Simulation summary

We ran r2SCAN+rVV10 on HgCd₂Se₃ (mercury cadmium selenide) (Imm2) (temperature: 300) and found that its c-axis lattice thermal conductivity at 300 K from the Boltzmann transport equation with r2SCAN is 0.87 W/mK.
When Hg₂CdS₃ (mercury cadmium sulfide) (Imm2) (temperature: 300) is calculated with r2SCAN meta-GGA, the c-axis lattice thermal conductivity at 300 K from the Boltzmann transport equation with r2SCAN is 0.74 W/mK.
We ran r2SCAN meta-GGA on Si (silicon) (temperature: 300) and found that its c-axis lattice thermal conductivity at 300 K from the Boltzmann transport equation with r2SCAN is 163.08 W/mK. In experiments on Si (Fd-3m), the thermal conductivity is 150 W/(m K) (diamond cubic, 300 K).
When CuBeGaSe₃ (copper beryllium gallium selenide) (I4̄2d) (temperature: 300) is calculated with r2SCAN meta-GGA, the c-axis lattice thermal conductivity at 300 K from the Boltzmann transport equation with r2SCAN is 7.37 W/mK.
When CuHg₂AlTe₄ (copper mercury aluminum telluride) (I4̄2m) (temperature: 300, grain: 50) is calculated with r2SCAN+rVV10, the c-axis lattice thermal conductivity at 300 K from the Boltzmann transport equation with r2SCAN is 0.95 W/mK and the lattice thermal conductivity relative to bulk for a grain size of 50 nm at 300 K (dispersion-corrected r2SCAN) is 60 %.
We ran r2SCAN meta-GGA on CaMgZnAs2 (P3m1) (temperature: 300) and found that its c-axis lattice thermal conductivity at 300 K from the Boltzmann transport equation with r2SCAN is 3.27 W/mK.
We ran r2SCAN meta-GGA on Zn2PI (Pna21) (temperature: 300) and found that its c-axis lattice thermal conductivity at 300 K from the Boltzmann transport equation with r2SCAN is 0.82 W/mK and its lattice thermal conductivity enhancement on isotopic purification at 300 K (r2SCAN) is 1.04 %.
We ran r2SCAN meta-GGA on InGa4Sb5 (Imm2) (temperature: 300) and found that its c-axis lattice thermal conductivity at 300 K from the Boltzmann transport equation with r2SCAN is 15.55 W/mK. Experimentally, Ga0.8In0.2Sb (alloy, F-43m) has a thermal conductivity of 0.068 W/(cm K), or 6.8 W/(m K) (polycrystal, 300 K).
When TiSi₂O₆ (C2) (temperature: 300) is calculated with r2SCAN meta-GGA, the c-axis lattice thermal conductivity at 300 K from the Boltzmann transport equation with r2SCAN is 3.49 W/mK.
We ran r2SCAN meta-GGA on DyPaO₄ (dysprosium protactinium oxide) (I4₁/amd) (temperature: 300) and found that its c-axis lattice thermal conductivity at 300 K from the Boltzmann transport equation with r2SCAN is 10.07 W/mK.
When ScAlCO (R-3m) (temperature: 300) is calculated with r2SCAN meta-GGA, the c-axis lattice thermal conductivity at 300 K from the Boltzmann transport equation with r2SCAN is 16.80 W/mK.
We ran r2SCAN meta-GGA on MgHgZn₂S₄ (magnesium mercury zinc sulfide) (I4̄) (temperature: 300, grain: 20) and found that its c-axis lattice thermal conductivity at 300 K from the Boltzmann transport equation with r2SCAN is 3.10 W/mK.
When chalcopyrite copper aluminum diselenide (temperature: 300) is calculated with r2SCAN meta-GGA, the c-axis lattice thermal conductivity at 300 K from the Boltzmann transport equation with r2SCAN is 6.13 W/mK.